First-principles data

amorphous InGaZnO4 with 6.9 OH/nm², band of the bend of OH bonded to two Zn (mixed with the bend of OH bonded to Ga; bend of OH bonded to Al and Zn; the higher in wavenumber of 2 such; one mode per cell) at the reacting site after the step O-AlCl2* + H2O → O-AlCl(OH)* + HCl (earlier: AlCl3 monomer binds at O-H and loses Cl as HCl), 1.2 nm² cell / DFT-PBEsol (remark: not checked against measurements; one small patch, and a learned potential made the glass; the product may have lower forms) / per-cell infrared absorption intensity for light polarized normal to the surface 12 km/mol
the reaction SiI* + H* → HI* + Si* on Si-terminated NiSi2(111) precovered with 15.6 Si per nm², 1.15 nm² cell / harmonic transition-state theory on optB88-vdW//rev-vdW-DF2 (remark: the same calculation in rev-vdW-DF2 missed its lab check on clean surfaces' barriers; the surface itself rearranges; no saddle, and the path may rise further) / base-10 logarithm of the per-site forward rate constant in s⁻¹ at 200 °C and unit coverages -7.2 / base-10 logarithm of the per-site forward rate constant in s⁻¹ at 300 °C and unit coverages -3.7 / base-10 logarithm of the per-site forward rate constant in s⁻¹ at 400 °C and unit coverages -1.2
CoAl (Pm-3m), in shear on (112) along [-1-11], other stresses relaxed / RPBE (remark: the same calculation in r2SCAN missed its lab check) / ideal shear strength (ISS) taken as the first peak in true stress 11.1 GPa
monoclinic ZrO2 (P2_1/c, #14), complex of a fluorine substitutional on oxygen and a chlorine substitutional on oxygen (F_O–Cl_O), charge +1, spin 1/2, on the O site with 3 Zr at a mean 2.09 Å and the O site with 3 Zr at a mean 2.09 Å, about C1 symmetry, nucleus: Zr with 5 O at 2.11 to 2.21 Å, 1 F at 2.30 Å and 1 Cl at 2.45 Å, with the most spin / DD-PBE0 on HSE06 geometries (remark: not checked against measurements) / e²qQ/h (⁹¹Zr) -45.2 MHz